First-principles data

| formula | space group | theory | remark | result |
|---|---|---|---|---|
| tetragonal AgCuIn2Se4 (silver copper indium selenide) | I-42m | DFT-HSE06 | - | average electron effective mass 0.07 m_0 |
| Pd2Cu2InSn | I4mm | DFT-r2SCAN | - | frequency of the lowest Γ-point optical mode (negative values denote imaginary frequencies) 71.04 cm-1 |
| Ag2Cu2Al5In3 | Fmm2 | DFT-HSE06 | - | computed Eg 0.00 eV |
| W4Rh | I4/m | optB88-vdW | - | electronic DOS in a window of about ±0.2 eV centered on the Fermi energy 1.070 states/eV per atom |
| trigonal InAl3As4 (indium aluminum arsenide) | P3m1 | DFT-r2SCAN | - | ΔHf -0.55 eV per atom |
| cubic Co2AlSi (cobalt aluminum silicide) | Fm-3m | HISS | - | computed Eg 0.00 eV |
| In3AsSeS | C2 | DFT (LDA) | - | electronic DOS in a window of about ±0.4 eV centered on the Fermi energy 0.275 states/eV per atom |
| tetragonal Hf-Ni-Cu compound Hf4NiCu | P4/mmm | DFT-PBEsol | without LO-TO splitting | highest-frequency Γ mode without LO–TO splitting 170 cm-1 |
| tetragonal CuAlO2 (copper aluminum oxide) | I-42d | DFT-PBEsol | - | frequency of the lowest Γ-point optical mode (negative values denote imaginary frequencies) -88.53 cm-1 |
| monoclinic AlAsBiTe4Tl | P2/m | DFT (LDA) | - | polycrystalline shear wave velocity 1.942 km/s; elastic Debye temperature θD 209.0 K |
| La5Si2O12 | C2/m | DFT-r2SCAN | - | ΔHf -3.31 eV per atom |
| tetragonal LaAgSi (lanthanum silver silicide) | I-4m2 | MACE-MPA-0 (machine-learned potential) | - | arithmetic mean of the Voigt and Reuss shear moduli 29.51 GPa; Young's modulus E in the Hill approximation 78.08 GPa; elastic stiffness c11 109.1 GPa; elastic stiffness c12 52.19 GPa; elastic stiffness c13 54.46 GPa; elastic stiffness c33 121.8 GPa |
| trigonal YInGa2N4 (yttrium indium gallium nitride) | P3m1 | WC | - | volume per atom 14.2 Å3/atom |
| monoclinic Al3As2InN2 | Cm | DFT-r2SCAN | - | volume per atom 17.3 Å3/atom |
| Cd2Hg3S3Se2 | Imm2 | DFT-HSE06 | - | computed lowest direct band-gap energy E_dir 0.728 eV |
| cubic Zr3As4 (zirconium arsenide) | I-43d | PET-OMat-S (machine-learned potential) | - | volume per atom 19.6 Å3/atom |
| tetragonal Ge2Si3Sn | I-4m2 | GFN1-xTB (tight binding) | - | arithmetic mean of the Voigt and Reuss shear moduli 33.42 GPa; Young's modulus E in the Hill approximation 87.68 GPa; elastic stiffness c11 131.1 GPa; elastic stiffness c12 41.18 GPa; elastic stiffness c13 60.55 GPa; elastic stiffness c33 111.7 GPa |
| cubic Fe3Ge (iron germanide) | Pm-3n | DFT-r2SCAN | - | frequency of the lowest Γ-point optical mode (negative values denote imaginary frequencies) 106.3 cm-1 |
| tetragonal La-Au-Zn-Ga compound LaAu2ZnGa | I-4m2 | DFT-r2SCAN | - | ΔHf -0.67 eV per atom |
| tetragonal Ti-Ta-Al compound Ti2TaAl5 | I4/mmm | EAM (force field) | without LO-TO splitting | highest-frequency Γ mode without LO–TO splitting 285 cm-1 |
| monoclinic Sr2Au2Zn3Si3 (strontium gold zinc silicide) | C2 | DFT-HSE06 | - | ΔHf -0.32 eV per atom |
| cubic Li2AuBr (lithium gold bromide) | Fm-3m | HSEsol | - | computed Eg 0.53 eV |
| orthorhombic As2La3O | Immm | DFT-HSE06 | - | electronic DOS in a window of about ±0.2 eV centered on the Fermi energy 0.255 states/eV per atom; arithmetic mean of the Voigt and Reuss shear moduli 40.90 GPa; Young's modulus E in the Hill approximation 104.8 GPa; Poisson's ratio (Hill) 0.281; speed of sound (longitudinal, polycrystalline) 4.578 km/s; polycrystalline shear wave velocity 2.526 km/s |
| tetragonal Nb8SeTe3 | I4mm | r²SCAN+D3(BJ)-ATM | - | volume per atom 21.2 Å3/atom |